Relaxed structures from a DFT study of these cases:
- C on O's site with added H near the interface of amorphous SiO2 on amorphous InGaZnO4
- C on O's site near the interface of amorphous SiO2 on amorphous InGaZnO4

They can include metastable forms and reference structures, such as a clean host or a free molecule. Learned potentials proposed many of the starting structures, and made any amorphous part.

A periodic cell (CGa20HIn20O149Si35Zn20, charge +5), relaxed in HSE06:
246
Lattice="11 0 0 0 11 0 0 0 26.3236" pbc="T T T"
Si 9.267 10.052 0.025
Zn 0.715 5.831 0.088
Zn 8.661 2.098 0.185
O 9.805 0.561 0.318
O 6.639 1.905 0.317
O 7.617 10.043 0.272
O 1.876 2.34 0.413
O 4.463 10.485 0.43
O 4.559 3.756 0.528
O 1.814 7.498 0.496
O 1.779 10.355 0.577
Ga 6.183 0.174 0.653
In 5.493 5.794 0.938
O 9.863 5.996 0.963
O 7.012 7.305 1.027
O 10.064 9.11 1.073
In 0.634 0.942 1.321
O 9.03 3.457 1.548
Zn 2.846 3.612 1.61
O 1.254 4.823 1.745
Ga 1.097 8.826 1.673
In 8.937 7.52 1.921
Ga 10.615 4.011 2.313
O 6.101 0.126 2.517
Zn 4.537 9.751 2.52
O 4.527 5.758 2.718
O 0.213 2.296 2.789
O 2.704 8.915 2.763
Zn 7.897 2.885 2.93
O 0.131 7.726 2.937
O 6.086 3.321 3.134
O 0.552 10.529 3.054
O 3.145 2.666 3.266
Zn 0.986 6.006 3.368
Zn 3.67 7.306 3.486
In 4.942 1.706 3.647
O 8.413 8.74 3.611
Zn 7.69 10.591 3.565
O 8.474 1.331 3.93
O 10.441 4.926 3.901
Ga 5.617 4.909 3.95
Ga 2.155 10.387 4.022
O 3.911 10.928 4.022
O 5.137 8.483 4.058
O 7.14 5.935 4.21
In 10.62 1.192 4.405
In 10.377 8.815 4.508
Zn 6.87 7.833 4.567
O 2.392 6.42 4.674
Ga 2.573 2.49 5.014
O 1.619 0.911 5.239
O 1.736 9.309 5.503
Zn 4.708 9.723 5.456
O 6.758 10.284 5.487
O 9.85 10.512 5.499
O 4.769 4.947 5.601
O 4.306 2.178 5.708
Zn 10.735 4.308 5.683
O 6.986 3.502 5.767
O 1.753 3.903 5.862
O 10.133 2.482 6.003
O 10.88 7.437 6.028
Ga 1.72 7.559 5.977
In 8.131 1.878 6.13
Ga 3.05 5.171 6.244
In 7.57 5.486 6.207
H 10.256 10.709 6.412
C 7.285 10.914 6.448
O 7.1 7.514 6.579
Ga 5.335 3.43 6.753
O 9.466 5.229 7.029
O 3.971 10.245 7.088
In 1.863 10.661 7.196
O 2.556 6.627 7.271
Ga 10.188 6.822 7.629
O 7.27 10.413 7.631
O 10.91 0.213 7.666
O 5.879 1.863 7.801
O 3.796 4.185 7.876
Ga 4.459 0.752 7.958
Zn 10.528 2.069 7.962
O 6.51 4.803 7.99
Ga 7.48 8.504 8.029
O 2.735 1.321 8.347
O 8.537 2.215 8.272
O 9.287 8.275 8.325
Ga 2.564 3.113 8.747
O 1.436 9.106 8.682
Zn 10.475 9.716 8.735
O 0.717 3.366 8.863
Ga 7.816 3.809 8.873
Zn 5.11 5.841 8.904
O 0.345 6.307 8.958
O 4.346 7.581 9.16
Ga 6.921 1.121 9.293
In 2.282 7.163 9.356
O 5.105 0.268 9.698
Ga 10.804 4.739 9.725
O 6.943 8.662 9.765
O 8.936 4.833 9.928
O 6.835 2.852 10.121
In 4.959 9.217 10.199
O 3.409 2.957 10.484
Zn 1.288 9.594 10.622
O 7.776 0.311 10.718
O 3.335 5.689 10.69
O 10.407 10.189 10.69
O 6.058 5.512 10.79
Zn 5.248 3.577 10.938
In 3.299 0.991 11.181
In 8.421 9.295 11.152
O 3.158 9.952 11.175
O 9.77 2.303 11.416
O 0.516 4.842 11.418
Ga 7.886 5.574 11.365
O 1.575 7.85 11.368
Zn 2.375 4.245 11.611
O 8.728 7.134 11.74
Ga 10.639 0.745 11.814
Ga 4.692 6.348 11.766
O 1.361 1.344 11.946
In 7.798 2.123 11.944
O 4.932 8.152 12.182
O 5.685 2.146 12.294
Zn 10.412 3.705 12.61
O 7.706 4.231 12.636
In 0.443 6.658 12.615
In 2.844 8.733 13.056
O 7.701 9.295 13.107
O 3.61 1 13.27
O 4.675 5.251 13.284
O 9.979 10.821 13.3
O 2.414 6.613 13.546
Si 5.157 1.314 13.635
O 2.434 3.962 13.556
O 10.486 8.198 13.647
O 10.191 5.372 13.677
Zn 8.609 7.598 13.697
Ga 5.901 8.938 13.711
O 5.955 10.906 13.679
O 1.412 9.981 13.842
O 8.258 1.849 14.111
In 1.872 1.868 14.088
O 10.86 2.506 14.075
Si 3.214 5.295 14.107
Si 10.861 9.703 14.13
In 6.349 3.975 14.237
Zn 7.915 10.925 14.221
O 6.719 7.444 14.526
O 4.228 8.969 14.649
O 5.374 2.324 14.834
Si 9.546 2.355 15.014
Si 9.858 5.276 15.27
O 9.157 3.842 15.541
O 3.531 5.451 15.648
O 8.781 6.477 15.564
O 10.289 9.821 15.65
O 6.526 5.106 15.826
Si 7.136 6.556 15.838
O 2.138 1.812 16.044
O 0.225 5.498 16.062
O 9.879 1.349 16.21
Si 4.171 9.499 16.223
O 5.487 10.424 16.345
O 7.946 10.701 16.448
O 2.845 10.327 16.52
Si 9.577 10.833 16.688
O 4.418 3.545 17.131
Si 2.542 0.791 17.199
Si 3.684 4.958 17.189
O 6.783 7.299 17.204
O 4.345 8.281 17.235
Si 6.575 0.051 17.347
O 6.362 1.638 17.52
Si 0.659 5.437 17.626
O 2.172 4.894 17.757
Si 4.993 2.363 18.049
Si 5.384 7.334 18.037
O 3.855 1.218 18.058
O 4.611 5.926 18.094
O 0.55 6.945 18.203
O 9.985 10.566 18.197
O 1.362 0.616 18.268
O 10.61 4.46 18.357
O 6.588 10.347 18.792
Si 10.976 0.556 19.051
O 10.194 1.955 19.08
O 5.322 2.999 19.495
O 5.832 7.928 19.474
Si 10.365 3.458 19.6
O 2.56 8.023 19.563
Si 1.086 7.36 19.665
Si 5.893 9.484 19.976
O 4.339 9.85 20.242
O 9.016 3.881 20.39
O 3.124 4.151 20.427
O 0.128 8.413 20.425
O 0.222 0.021 20.538
O 1.188 6.015 20.537
O 0.655 3.479 20.571
Si 4.676 3.844 20.693
Si 3.305 8.747 20.807
O 5.382 5.294 20.93
Si 1.706 4.588 21.037
Si 0.607 9.678 21.328
O 6.633 9.691 21.381
O 4.014 7.584 21.703
O 2.18 9.523 21.667
O 4.802 2.957 22.037
Si 8.708 3.924 21.965
Si 5.011 6.373 22.076
O 7.412 3.068 22.386
O 8.511 5.452 22.455
O 6.377 7.014 22.631
O 10.053 3.418 22.709
O 1.826 4.734 22.65
O 8.821 8.071 22.724
O 10.863 9.722 22.752
Si 6.762 10.396 22.837
O 6.048 0.835 22.881
Si 6.031 2.434 22.925
Si 7.911 6.792 23.05
O 8.364 10.656 23.011
O 4.321 5.511 23.293
Si 9.399 9.464 23.306
Si 2.89 4.987 23.813
O 6.19 9.544 24.093
Si 10.485 3.412 24.247
O 0.633 2.276 24.463
O 5.716 2.907 24.454
O 2.92 3.584 24.648
O 7.858 6.694 24.696
O 2.427 6.227 24.817
O 2.881 0.806 24.946
O 10.838 4.85 24.949
O 9.521 9.379 24.927
O 9.052 3.138 25.009
O 3.012 9.041 25.033
Si 2.115 2.261 25.125
In 6.564 8.193 25.502
Si 2.979 7.531 25.65
In 8.772 5.122 25.787
Si 3.05 10.455 25.84
Si 5.844 3.235 26.004
O 4.545 7.257 26.083
O 6.825 4.521 26.269

A periodic cell (CGa20HIn20O149Si35Zn20, charge +6, net moment 1 μB), relaxed in HSE06:
246
Lattice="11 0 0 0 11 0 0 0 26.3236" pbc="T T T"
Si 9.286 10.067 0.019
Zn 0.713 5.83 0.096
Zn 8.672 2.109 0.199
O 9.814 0.573 0.344
O 6.651 1.912 0.33
O 7.632 10.051 0.252
O 1.899 2.344 0.432
O 4.48 10.476 0.433
O 4.572 3.76 0.54
O 1.813 7.496 0.491
O 1.791 10.359 0.588
Ga 6.197 0.179 0.658
In 5.494 5.801 0.936
O 9.859 6.003 0.959
O 6.991 7.328 1.049
O 10.072 9.108 1.061
In 0.649 0.947 1.33
O 9.041 3.457 1.568
Zn 2.86 3.62 1.633
Ga 1.097 8.822 1.665
O 1.255 4.822 1.753
In 8.93 7.528 1.907
Ga 10.626 4.002 2.331
O 6.107 0.119 2.521
Zn 4.54 9.744 2.515
O 4.519 5.749 2.714
O 0.239 2.296 2.808
O 2.703 8.909 2.763
Zn 7.902 2.881 2.94
O 0.133 7.727 2.935
O 0.549 10.527 3.067
O 6.089 3.303 3.15
O 3.166 2.689 3.303
Zn 0.983 6.01 3.364
Zn 3.665 7.299 3.48
O 8.412 8.739 3.609
Zn 7.694 10.588 3.566
In 4.947 1.693 3.663
O 8.482 1.323 3.938
Ga 5.612 4.9 3.94
O 10.45 4.923 3.917
Ga 2.157 10.372 4.022
O 3.912 10.922 4.024
O 5.132 8.475 4.058
O 7.136 5.925 4.201
In 10.627 1.181 4.408
Zn 6.866 7.823 4.549
In 10.372 8.813 4.501
O 2.391 6.406 4.679
Ga 2.579 2.477 5.037
O 1.626 0.898 5.257
O 1.755 9.3 5.51
Zn 4.703 9.709 5.456
O 6.757 10.28 5.496
O 9.854 10.504 5.51
O 4.767 4.924 5.594
Zn 10.749 4.295 5.69
O 4.303 2.142 5.763
O 6.998 3.494 5.77
O 1.762 3.881 5.906
O 10.141 2.471 6.01
O 10.874 7.442 6.034
Ga 1.715 7.551 5.975
In 8.14 1.869 6.127
Ga 3.051 5.172 6.232
In 7.588 5.48 6.188
H 10.264 10.7 6.415
C 7.287 10.91 6.453
O 7.098 7.504 6.568
Ga 5.348 3.434 6.751
O 9.471 5.214 7.042
O 3.979 10.244 7.096
In 1.873 10.656 7.195
O 2.549 6.617 7.271
Ga 10.184 6.814 7.628
O 7.272 10.41 7.64
O 10.928 0.212 7.683
O 5.902 1.872 7.809
Ga 4.468 0.779 7.91
O 3.814 4.197 7.888
Zn 10.536 2.067 7.958
O 6.52 4.804 7.981
Ga 7.472 8.497 8.013
O 8.543 2.204 8.283
O 9.273 8.257 8.335
O 2.749 1.316 8.399
Ga 2.562 3.13 8.729
O 1.434 9.092 8.675
Zn 10.467 9.695 8.701
O 0.717 3.367 8.869
Ga 7.821 3.806 8.862
Zn 5.114 5.841 8.868
O 0.336 6.311 8.971
O 4.343 7.566 9.16
Ga 6.938 1.12 9.282
In 2.277 7.157 9.344
O 5.093 0.278 9.688
Ga 10.794 4.738 9.722
O 6.926 8.652 9.753
O 8.928 4.825 9.937
O 6.834 2.854 10.12
In 4.946 9.22 10.168
O 3.4 2.977 10.484
Zn 1.273 9.588 10.597
O 7.772 0.313 10.729
O 3.3 5.71 10.698
O 10.376 10.156 10.666
O 6.044 5.511 10.787
Zn 5.238 3.582 10.905
In 3.296 0.973 11.046
In 8.401 9.271 11.129
O 3.147 9.94 11.153
O 9.762 2.307 11.437
O 0.496 4.834 11.424
Ga 7.872 5.569 11.364
O 1.56 7.865 11.389
Zn 2.359 4.261 11.594
Ga 10.588 0.713 11.745
Ga 4.676 6.353 11.748
O 8.723 7.127 11.75
O 1.333 1.281 11.843
In 7.786 2.14 11.935
O 4.909 8.154 12.179
O 5.692 2.192 12.326
Zn 10.384 3.711 12.621
O 7.7 4.235 12.648
In 0.419 6.655 12.602
In 2.817 8.736 13.036
O 7.688 9.293 13.097
O 3.587 0.996 13.194
O 4.639 5.243 13.267
O 9.981 10.834 13.289
O 2.412 3.929 13.547
Si 5.126 1.314 13.614
O 2.381 6.6 13.563
O 10.494 8.213 13.643
O 10.192 5.363 13.685
Zn 8.604 7.605 13.7
Ga 5.884 8.932 13.687
O 5.93 10.91 13.671
In 1.829 1.822 13.895
O 1.417 10.035 13.875
O 8.261 1.847 14.123
O 10.887 2.5 14.11
Si 3.184 5.278 14.098
Si 10.859 9.719 14.123
In 6.276 3.959 14.198
Zn 7.908 10.93 14.17
O 6.69 7.443 14.517
O 4.205 8.986 14.643
O 5.271 2.313 14.838
Si 9.543 2.351 15.026
Si 9.847 5.278 15.274
O 8.757 6.473 15.542
O 9.171 3.835 15.555
O 3.521 5.401 15.64
O 10.286 9.826 15.645
O 6.509 5.079 15.794
Si 7.109 6.535 15.814
O 2.276 1.838 16.043
O 0.205 5.517 16.075
O 9.899 1.347 16.22
Si 4.19 9.473 16.218
O 5.474 10.432 16.36
O 7.943 10.704 16.453
O 2.863 10.328 16.564
Si 9.569 10.829 16.682
O 4.37 3.509 17.159
Si 3.663 4.946 17.192
O 6.768 7.266 17.191
O 4.338 8.259 17.227
Si 2.623 0.732 17.31
Si 6.58 0.048 17.354
O 6.366 1.64 17.517
Si 0.639 5.445 17.637
O 2.148 4.88 17.749
Si 5.381 7.313 18.037
O 1.268 0.816 18.105
O 3.89 1.214 18.137
Si 5.037 2.388 18.087
O 4.6 5.907 18.089
O 0.551 6.951 18.216
O 9.998 10.575 18.193
O 10.595 4.457 18.362
O 6.586 10.351 18.797
Si 10.942 0.606 19.032
O 10.13 1.972 19.134
O 5.369 3.028 19.515
O 5.831 7.926 19.461
Si 10.349 3.487 19.631
O 2.566 8.017 19.578
Si 1.089 7.358 19.681
Si 5.89 9.477 19.979
O 4.332 9.845 20.224
O 0.393 0.031 20.441
O 9.02 3.942 20.428
O 3.139 4.149 20.403
O 0.136 8.426 20.428
O 1.189 6.008 20.543
O 0.668 3.476 20.56
Si 4.69 3.865 20.712
Si 3.318 8.736 20.825
O 5.393 5.313 20.938
Si 1.724 4.581 21.035
Si 0.639 9.694 21.311
O 6.621 9.685 21.384
O 4.045 7.59 21.717
O 2.196 9.501 21.695
O 4.803 2.974 22.047
Si 8.717 3.937 22.008
Si 5.04 6.381 22.1
O 7.412 3.078 22.396
O 8.541 5.452 22.545
O 1.863 4.723 22.642
O 6.411 7.021 22.636
O 10.067 3.398 22.719
O 8.857 8.089 22.733
O 10.837 9.825 22.687
Si 6.74 10.401 22.841
O 6.029 0.842 22.864
Si 6.031 2.439 22.937
O 8.338 10.671 23.011
Si 7.94 6.819 23.083
O 4.347 5.515 23.309
Si 9.405 9.505 23.295
Si 2.91 4.99 23.821
O 6.168 9.547 24.09
Si 10.5 3.409 24.261
O 0.649 2.279 24.485
O 5.721 2.901 24.466
O 2.934 3.592 24.661
O 7.873 6.745 24.728
O 2.432 6.237 24.802
O 10.85 4.855 24.946
O 9.578 9.438 24.909
O 2.898 0.813 24.959
O 9.063 3.143 25.019
O 3.011 9.048 25.035
Si 2.133 2.267 25.144
In 6.543 8.218 25.522
Si 2.978 7.535 25.645
In 8.779 5.134 25.776
Si 3.061 10.458 25.847
Si 5.855 3.24 26.015
O 4.542 7.261 26.082
O 6.833 4.532 26.265

A periodic cell (Ga20In20O150Si35Zn20), relaxed in r2SCAN:
245
Lattice="11 0 0 0 11 0 0 0 26.3236" pbc="T T T"
Si 9.383 10.107 0.144
O 6.743 1.826 0.348
Zn 0.718 5.771 0.317
O 7.727 10.03 0.381
O 4.68 10.33 0.405
O 4.64 3.663 0.499
O 1.787 7.469 0.488
O 9.926 0.58 0.564
Zn 8.752 2.147 0.65
O 2.063 2.41 0.594
O 1.913 10.338 0.612
Ga 6.33 0.153 0.947
In 5.543 5.691 0.934
O 9.845 5.939 0.927
O 10.194 9.012 1.021
O 6.945 7.321 1.305
In 0.884 0.924 1.532
Zn 2.916 3.798 1.824
Ga 1.051 8.785 1.788
O 1.204 4.822 1.975
In 9.131 7.468 2.031
O 8.988 3.398 2.052
O 4.235 5.597 2.539
Zn 4.435 9.709 2.511
Ga 10.666 3.893 2.606
O 2.656 8.748 2.799
O 6.154 10.945 2.76
O 6.026 3.154 2.979
O 0.543 10.421 3.026
O 3.406 0.265 3.134
O 0.397 2.233 3.052
O 0.082 7.626 3.052
Zn 6.683 7.545 3.378
Zn 3.566 7.178 3.506
In 4.922 1.558 3.649
O 3.366 3.125 3.577
Zn 7.851 3.053 3.593
O 8.403 8.545 3.73
Ga 5.25 4.62 3.778
Zn 0.93 6.002 3.796
O 6.834 5.719 3.938
O 5.078 8.414 3.883
Ga 2.151 10.27 4.033
Zn 7.635 10.349 4.138
O 8.403 1.175 4.176
O 10.435 4.823 4.165
In 10.568 0.988 4.524
O 2.501 6.363 4.893
In 10.319 8.561 4.859
Ga 2.569 2.422 5.084
O 1.661 0.819 5.261
O 1.556 9.173 5.42
O 7.175 3.408 5.554
O 4.772 4.773 5.552
O 4.357 1.934 5.724
Zn 5.297 8.984 5.735
O 9.922 10.392 5.686
Zn 10.597 4.093 5.92
In 7.374 5.608 5.96
O 0.164 6.949 5.989
O 6.944 10.223 6.027
O 10.117 2.237 6.194
O 1.796 3.725 6.165
In 8.011 1.552 6.262
Ga 3.093 5.081 6.284
Ga 1.866 7.613 6.387
O 3.954 10.139 6.462
Ga 5.459 3.378 6.67
O 6.364 7.516 6.663
O 9.202 5.15 6.976
In 1.934 10.579 7.099
O 9.196 8.258 7.209
Ga 4.681 0.611 7.31
O 2.953 6.511 7.417
O 6.18 1.776 7.459
Ga 10.101 6.686 7.486
Ga 7.45 9.001 7.458
Zn 9.927 10.086 7.637
O 6.457 4.812 7.784
O 3.939 3.898 7.896
O 3.005 1.148 8.121
Zn 10.494 1.863 8.13
O 1.542 8.689 8.129
O 0.342 0.138 8.36
O 8.537 2.166 8.365
Zn 5.623 6.726 8.416
Ga 2.486 2.885 8.486
O 8.214 10.392 8.579
Ga 7.727 3.817 8.726
O 0.668 3.266 8.83
O 5.54 10.805 8.803
O 0.23 6.22 8.86
Ga 7.054 0.947 9.146
O 7.096 7.922 9.069
In 2.241 7.019 9.368
O 4.302 7.689 9.587
Ga 10.734 4.642 9.664
Zn 4.836 4.061 9.789
O 8.861 4.805 9.81
O 6.509 2.96 9.925
Zn 0.935 9.644 9.9
O 3.158 2.92 10.308
O 6.783 8.549 10.35
In 4.805 9.621 10.29
O 6.076 5.745 10.542
O 3.297 5.542 10.559
In 8.445 9.699 10.828
O 2.7 10.073 10.797
O 7.596 0.621 10.916
O 10.404 10.34 10.871
Ga 7.861 5.807 11.085
O 1.311 7.945 11.102
In 2.892 1.069 11.165
Ga 4.639 6.659 11.282
O 0.406 4.883 11.366
O 4.925 0.465 11.498
O 9.645 2.458 11.454
Zn 2.25 4.195 11.499
O 8.97 7.172 11.599
In 7.588 2.527 11.752
Ga 10.513 0.891 11.88
O 1.161 1.671 12.115
O 4.651 8.395 12.162
In 0.069 6.821 12.338
O 7.698 4.551 12.471
Zn 10.311 3.822 12.645
In 2.576 8.83 12.768
O 7.508 9.472 12.825
O 5.731 2.541 12.921
Si 5.024 1.062 13.016
O 4.489 5.692 13.067
O 9.878 0.002 13.435
O 3.48 1.234 13.407
O 2.097 6.807 13.444
Zn 8.457 7.865 13.409
O 2.4 4.138 13.472
Ga 5.734 9.084 13.61
In 6.056 4.421 13.725
O 10.125 5.475 13.703
O 10.326 8.332 13.681
Zn 7.865 0.151 13.785
O 1.315 10.077 13.806
O 5.864 0.028 13.928
Si 3.048 5.58 13.908
O 8.155 2.033 14.101
In 1.771 2.144 14.144
O 10.75 2.701 14.204
Si 10.773 9.817 14.157
O 6.688 7.577 14.329
O 4.053 9.082 14.59
Si 9.383 2.497 15.059
Si 9.734 5.39 15.267
O 6.36 5.197 15.524
O 3.423 5.589 15.482
O 9.027 3.979 15.635
Si 7.02 6.645 15.641
O 8.659 6.574 15.606
O 10.329 9.953 15.728
O 2.029 2.015 16.118
O 0.089 5.563 16.12
Si 3.991 9.562 16.149
O 9.69 1.477 16.28
O 5.361 10.355 16.457
O 2.728 10.481 16.53
O 7.88 10.662 16.523
Si 9.483 10.927 16.694
O 4.42 3.59 16.874
Si 3.619 4.994 16.976
O 6.536 7.383 16.981
Si 2.439 0.939 17.21
O 4.039 8.292 17.151
Si 6.504 0.059 17.312
O 6.262 1.667 17.336
O 2.14 4.826 17.629
Si 0.628 5.408 17.621
Si 4.95 2.457 17.9
Si 5.18 7.401 17.87
O 4.509 5.935 17.961
O 3.766 1.375 18.063
O 9.915 10.669 18.223
O 1.279 0.791 18.319
O 0.612 6.905 18.253
O 10.641 4.45 18.475
O 6.519 10.506 18.839
Si 10.899 0.617 19.101
O 10.078 1.994 19.302
O 5.353 3.143 19.313
O 5.709 8.002 19.29
O 2.624 7.954 19.635
Si 1.141 7.305 19.711
Si 10.389 3.5 19.757
Si 5.854 9.508 19.92
O 4.317 9.882 20.289
O 3.177 4.117 20.413
O 0.171 8.368 20.447
O 0.228 10.981 20.541
Si 4.752 3.865 20.616
O 1.227 5.965 20.597
O 0.726 3.424 20.665
O 9.156 4.068 20.661
O 5.41 5.332 20.868
Si 3.349 8.726 20.866
Si 1.786 4.544 21.088
Si 0.626 9.65 21.342
O 6.64 9.566 21.321
O 2.199 9.489 21.701
O 4.115 7.596 21.762
O 4.971 2.936 21.922
Si 5.099 6.351 22.091
Si 8.833 3.906 22.237
O 7.526 3.002 22.482
O 6.517 6.926 22.566
O 1.944 4.689 22.683
O 6.089 0.757 22.756
O 10.906 9.697 22.767
Si 6.799 10.303 22.774
Si 6.104 2.355 22.916
O 10.144 3.286 22.943
O 8.938 8.005 22.898
O 8.404 10.596 22.868
O 8.602 5.354 22.974
O 4.435 5.447 23.283
Si 7.94 6.808 23.283
Si 9.447 9.48 23.367
Si 2.988 4.984 23.864
O 6.299 9.425 24.021
O 5.75 2.756 24.447
Si 10.628 3.308 24.49
O 0.806 2.197 24.648
O 3.024 3.597 24.707
O 2.516 6.272 24.751
O 7.758 6.828 24.906
O 0.006 4.797 25.04
O 9.601 9.619 24.958
O 3.093 0.842 25.092
O 3.088 9.037 25.06
Si 2.295 2.274 25.314
O 9.245 3.028 25.329
In 8.816 5.119 25.724
Si 2.99 7.525 25.692
In 6.459 8.363 25.762
Si 3.195 10.429 25.924
Si 5.932 3.122 26.013
O 4.552 7.224 26.14
O 6.899 4.446 26.174

A periodic cell (Ga20In20O150Si35Zn20), relaxed in r2SCAN:
245
Lattice="11 0 0 0 11 0 0 0 26.3236" pbc="T T T"
Si 9.385 10.08 0.135
O 6.751 1.805 0.327
Zn 0.713 5.732 0.333
O 7.729 10.006 0.353
O 4.679 10.303 0.379
O 4.648 3.623 0.514
O 1.776 7.435 0.462
O 9.92 0.554 0.565
O 2.065 2.386 0.607
O 1.91 10.315 0.602
Zn 8.748 2.13 0.669
Ga 6.327 0.13 0.903
In 5.53 5.668 0.924
O 9.835 5.866 0.942
O 10.193 8.98 1.01
O 6.937 7.295 1.29
In 0.871 0.891 1.527
Ga 1.061 8.748 1.764
Zn 2.906 3.767 1.859
O 1.192 4.79 1.998
In 9.127 7.426 2.008
O 8.963 3.345 2.098
O 4.221 5.553 2.534
Zn 4.445 9.665 2.49
Ga 10.647 3.863 2.6
O 6.161 10.916 2.713
O 2.664 8.714 2.772
O 0.392 2.204 3.04
O 6.058 3.124 3.015
O 0.102 7.567 3.014
O 0.551 10.374 3.025
O 3.435 0.234 3.125
Zn 6.688 7.538 3.353
Zn 3.533 7.131 3.497
In 4.957 1.517 3.644
O 3.395 3.111 3.614
Zn 7.865 3.015 3.685
O 8.424 8.535 3.692
Ga 5.259 4.595 3.769
Zn 0.906 5.953 3.849
O 6.835 5.716 3.938
O 5.056 8.355 3.865
Ga 2.172 10.253 4.016
Zn 7.633 10.337 4.051
O 8.411 1.143 4.239
O 10.412 4.774 4.176
In 10.584 1.007 4.547
In 10.383 8.605 4.75
O 2.5 6.292 4.913
Ga 2.653 2.381 5.133
O 1.692 0.807 5.253
O 1.617 9.15 5.402
O 7.272 3.39 5.638
O 4.851 4.779 5.565
O 4.447 1.898 5.726
Zn 5.23 8.956 5.706
O 10.011 10.373 5.669
Zn 10.111 4.058 5.887
O 6.827 10.195 5.854
In 7.257 5.679 5.986
O 0.125 7.004 5.957
O 10.099 2.199 6.246
Ga 3.177 5.072 6.328
In 8.023 1.387 6.369
O 1.994 3.604 6.351
Ga 1.851 7.589 6.374
O 3.952 10.138 6.494
Ga 5.541 3.377 6.697
O 6.354 7.57 6.715
O 9.103 5.287 6.996
In 1.956 10.588 7.098
Ga 4.712 0.613 7.319
O 9.178 8.345 7.302
O 2.931 6.513 7.422
Ga 7.43 9.139 7.367
O 6.197 1.804 7.532
Ga 10.087 6.773 7.478
Zn 10.02 10.079 7.629
O 6.47 4.877 7.842
O 4.037 3.918 7.912
O 8.211 10.793 8.022
O 3.036 1.168 8.135
O 1.532 8.705 8.12
Zn 10.476 1.895 8.21
Ga 2.465 2.946 8.316
O 0.378 0.176 8.385
O 8.569 2.309 8.468
Zn 5.778 6.807 8.542
O 5.62 10.753 8.748
O 0.658 3.314 8.839
Ga 7.721 3.9 8.805
O 0.231 6.282 8.838
Ga 7.111 0.952 9.141
O 7.187 8.161 9.082
In 2.268 7.055 9.361
Ga 10.74 4.704 9.639
O 4.331 7.736 9.599
Zn 4.806 4.054 9.778
O 8.878 4.916 9.853
Zn 0.933 9.657 9.882
O 6.498 3.035 9.999
O 3.103 2.982 10.232
In 4.809 9.675 10.273
O 6.823 8.755 10.362
O 3.326 5.581 10.561
O 6.143 5.894 10.556
O 2.7 10.103 10.787
O 10.374 10.333 10.831
O 7.667 0.55 10.888
In 2.86 1.121 11.025
O 1.319 7.975 11.103
Ga 7.89 5.851 11.164
In 8.501 9.594 11.219
Ga 4.649 6.702 11.295
O 4.93 0.556 11.384
O 0.401 4.929 11.357
O 9.619 2.473 11.465
Zn 2.242 4.224 11.459
O 8.938 7.265 11.719
Ga 10.488 0.898 11.835
In 7.577 2.487 11.761
O 1.134 1.676 12.053
O 4.656 8.44 12.171
In 0.099 6.847 12.351
O 7.705 4.551 12.498
Zn 10.325 3.833 12.621
In 2.571 8.882 12.757
Si 4.991 1.072 12.931
O 5.735 2.533 12.925
O 4.481 5.694 13.061
O 7.555 9.421 13.118
O 3.446 1.237 13.296
O 2.377 4.151 13.445
O 2.104 6.832 13.44
O 9.84 10.987 13.385
In 6.037 4.421 13.71
O 10.144 5.487 13.698
Zn 8.496 7.77 13.651
O 10.376 8.348 13.714
Ga 5.697 9.049 13.662
O 5.793 0.011 13.843
O 1.315 10.15 13.796
Si 3.036 5.584 13.893
Zn 7.798 0.156 14.006
In 1.758 2.119 14.079
Si 10.778 9.858 14.144
O 8.14 2.027 14.15
O 10.742 2.709 14.195
O 6.544 7.47 14.349
O 4.009 9.064 14.611
Si 9.387 2.515 15.068
Si 9.729 5.399 15.251
O 3.412 5.582 15.472
O 8.606 6.583 15.507
O 9.033 3.997 15.642
O 6.36 5.095 15.558
Si 6.946 6.571 15.65
O 10.329 10.003 15.715
O 2.061 1.984 16.051
O 0.046 5.624 16.14
Si 3.976 9.549 16.165
O 9.702 1.513 16.303
O 5.361 10.353 16.409
O 7.871 10.704 16.463
O 2.712 10.454 16.566
Si 9.482 10.96 16.69
O 4.388 3.578 16.876
Si 3.588 4.979 16.966
O 6.536 7.303 17.014
Si 2.422 0.938 17.186
O 4.065 8.294 17.177
Si 6.488 0.054 17.288
O 6.237 1.656 17.334
O 2.103 4.807 17.602
Si 0.603 5.414 17.629
Si 4.925 2.449 17.899
Si 5.174 7.367 17.896
O 4.465 5.918 17.967
O 3.739 1.367 18.061
O 9.878 10.677 18.222
O 1.228 0.833 18.263
O 0.616 6.902 18.276
O 10.614 4.45 18.475
O 6.525 10.457 18.795
Si 10.88 0.625 19.09
O 10.047 1.992 19.315
O 5.349 3.13 19.306
O 5.718 7.967 19.308
Si 1.153 7.293 19.733
O 2.638 7.936 19.652
Si 10.371 3.499 19.76
Si 5.868 9.485 19.91
O 4.334 9.867 20.282
O 3.168 4.094 20.389
O 0.184 8.361 20.46
O 0.254 10.975 20.51
Si 4.744 3.854 20.608
O 1.231 5.951 20.614
O 0.716 3.412 20.651
O 9.149 4.071 20.673
O 5.393 5.325 20.857
Si 3.364 8.72 20.875
Si 1.787 4.519 21.083
O 6.668 9.565 21.298
Si 0.641 9.655 21.336
O 2.214 9.497 21.698
O 4.128 7.594 21.778
O 4.965 2.925 21.913
Si 5.105 6.337 22.093
Si 8.833 3.897 22.25
O 7.517 3.005 22.489
O 6.533 6.902 22.552
O 6.092 0.747 22.732
O 1.959 4.636 22.675
O 10.91 9.715 22.753
Si 6.806 10.294 22.761
Si 6.096 2.342 22.91
O 8.95 8.002 22.882
O 8.409 10.592 22.87
O 10.14 3.263 22.951
O 8.619 5.346 22.988
O 4.442 5.426 23.279
Si 7.954 6.805 23.279
Si 9.457 9.477 23.359
Si 2.992 4.964 23.858
O 6.296 9.406 23.994
O 5.73 2.728 24.44
Si 10.633 3.289 24.498
O 0.815 2.183 24.653
O 3.026 3.593 24.727
O 2.506 6.268 24.706
O 7.771 6.83 24.9
O 9.625 9.605 24.947
O 0.014 4.782 25.034
O 3.075 9.02 25.042
O 3.093 0.829 25.089
Si 2.3 2.263 25.327
O 9.257 3.008 25.346
In 8.81 5.103 25.705
Si 2.978 7.504 25.666
In 6.442 8.344 25.748
Si 3.19 10.409 25.91
Si 5.931 3.099 26.004
O 6.89 4.431 26.142
O 4.535 7.196 26.12
